Formula, Space group, Theory, Atomic volume [A^3/atom]
zirconium titanate (ZrTiO4), Pmma, r²SCAN, 12.9
SrPbSiGeO6, Pmmm, MACE-MPA-0 (machine-learned potential), 11.1
Si3C, Imm2, PBEsol, 14.8
Y3InN4, R-3m, PBE, 14.3